Calculated properties

r²SCAN gives the point defect Va_O^× in orthorhombic perovskite yttrium scandate (8d (0.19, 0.57, 0.69), O-rich chemical potentials) a formation energy of 7.0 eV.
r²SCAN predicts that the point defect Va_Ti^× in TiW7 in Im-3m (Ti-rich growth conditions) has a formation energy of 4.8 eV.
r²SCAN predicts that a neutral O vacancy in 9R-BaRuO3 in R-3m (site 18h at 0.16 0.84 0.56, O-rich) has a formation energy of 3.3 eV.
r²SCAN gives a neutral Ir vacancy in NbIr3 in Pm-3m (Ir-rich) a formation energy of 3.1 eV.